DFT results

When Hg$_7$Na (P-6m2) is calculated with r²SCAN, the calculated density is 11.50 g/cc, the energy relative to competing phases is 8 meV/atom, the cohesive energy per atom is 0.65 eV/atom and the N(E$_F$) is 0.25 per eV per atom.
When Mg$_3$Se$_4$ (P-3m1) is calculated with r2SCAN+rVV10, the calculated density is 4.21 g/cc, the energy relative to competing phases is 81 meV/atom and the cohesive energy per atom is 3.51 eV/atom.
When Cd$_2$NbTi (P4mm) is calculated with r²SCAN, the calculated density is 8.02 g/cc, the energy relative to competing phases is 33 meV/atom, the cohesive energy per atom is 3.32 eV/atom and the N(E$_F$) is 0.40 per eV per atom.
We ran r²SCAN on R-Nb$_2$O$_5$ and found that its calculated density is 4.50 g/cc, its energy relative to competing phases is 8 meV/atom and its cohesive energy per atom is 6.75 eV/atom. Experimentally, Nb2O5 (monoclinic) has a density of 4.6 g/cm³. Experimentally, Nb2O5 (phase not stated) has a cohesive energy of 6.79 eV per atom.
We ran r²SCAN on CaLi$_2$Si (Fm-3m) and found that its calculated density is 1.93 g/cc, its energy relative to competing phases is 16 meV/atom and its cohesive energy per atom is 2.85 eV/atom.
When Be$_2$GeO$_4$ (I-4) is calculated with r²SCAN, the calculated density is 4.04 g/cc, the energy relative to competing phases is 88 meV/atom and the cohesive energy per atom is 5.67 eV/atom. In experiments on Be2GeO4 (R-3), the density is 3.868 g/cm³.
We ran r²SCAN on ordered W$_{0.75}$Mo$_{0.25}$AlB (Amm2) and found that its calculated density is 9.58 g/cc, its energy relative to competing phases is -2 meV/atom, its cohesive energy per atom is 6.09 eV/atom and its N(E$_F$) is 0.18 per eV per atom.
When Ca$_2$CuO$_3$ (Immm) is calculated with r2SCAN+U+rVV10, the calculated density is 4.32 g/cc. Measurements on it find a density of 4.21 g/cm³ (single crystal, X-ray density).
When AuIn4Te2 (P-3m1) is calculated with r2SCAN+rVV10, the calculated density is 7.23 g/cc, the energy relative to competing phases is 145 meV/atom, the cohesive energy per atom is 3.00 eV/atom and the N(E$_F$) is 0.39 per eV per atom.
When CaInZn$_{10}$ (I4$_1$/amd) is calculated with r²SCAN, the calculated density is 6.86 g/cc, the energy relative to competing phases is 34 meV/atom, the cohesive energy per atom is 1.77 eV/atom and the N(E$_F$) is 0.21 per eV per atom.
When Ca2FeOsO6 (R32) is calculated with r2SCAN+U, the calculated density is 6.09 g/cc and the energy relative to competing phases is 36 meV/atom.
We ran r²SCAN on Co$_7$NiSi$_{16}$ (Fm-3m) and found that its calculated density is 5.08 g/cc, its energy relative to competing phases is -1 meV/atom, its cohesive energy per atom is 5.10 eV/atom and its N(E$_F$) is 0.31 per eV per atom.
When LiAg11Au4 (I4/mmm) is calculated with r²SCAN, the calculated density is 12.00 g/cc, the energy relative to competing phases is 9 meV/atom, the cohesive energy per atom is 3.03 eV/atom and the N(E$_F$) is 0.25 per eV per atom.
We ran r2SCAN+rVV10 on AuO$_2$Pr (R-3m) and found that its calculated density is 8.18 g/cc and its energy relative to competing phases is 121 meV/atom.
When HgMo$_5$O$_{32}$TaY$_9$ (P2) is calculated with PBEsol, the calculated density is 6.05 g/cc and the energy relative to competing phases is 25 meV/atom.
When PtSiTi (Pnma) (no spin) is calculated with HSE06, the calculated density is 10.27 g/cc.
We ran r²SCAN on B$_4$BiHf$_4$S (P-6m2) and found that its calculated density is 11.93 g/cc, its energy relative to competing phases is 114 meV/atom, its cohesive energy per atom is 6.47 eV/atom and its N(E$_F$) is 0.22 per eV per atom.
When B$_7$Hf$_4$Si (P-6m2) is calculated with r²SCAN, the calculated density is 10.69 g/cc, the energy relative to competing phases is 153 meV/atom, the cohesive energy per atom is 6.98 eV/atom and the N(E$_F$) is 0.17 per eV per atom.
When Bi$_2$CaMn (P4/nmm) is calculated with r2SCAN+rVV10, the calculated density is 7.70 g/cc, the energy relative to competing phases is -21 meV/atom, the cohesive energy per atom is 3.20 eV/atom and the N(E$_F$) is 0.23 per eV per atom.
When CdCu$_2$GeS$_2$Te$_2$ (C2) is calculated with r²SCAN, the calculated density is 5.48 g/cc, the energy relative to competing phases is 41 meV/atom and the cohesive energy per atom is 3.24 eV/atom.
We ran r²SCAN on InNa$_3$Pt (P-6m2) and found that its calculated density is 4.97 g/cc, its energy relative to competing phases is 73 meV/atom, its cohesive energy per atom is 2.50 eV/atom and its N(E$_F$) is 0.35 per eV per atom.
We ran rev-vdW-DF2 on Au$_7$Cs$_3$ (P-1) and found that its calculated density is 9.86 g/cc, its energy relative to competing phases is 47 meV/atom and its N(E$_F$) is 0.30 per eV per atom.
We ran r²SCAN on CoCrO$_3$ (R-3) and found that its calculated density is 5.86 g/cc, its energy relative to competing phases is 22 meV/atom and its cohesive energy per atom is 5.21 eV/atom.
We ran r²SCAN on Gd$_2$Ni$_2$O$_7$ (Fd-3m) and found that its calculated density is 7.43 g/cc, its energy relative to competing phases is 54 meV/atom and its cohesive energy per atom is 5.57 eV/atom.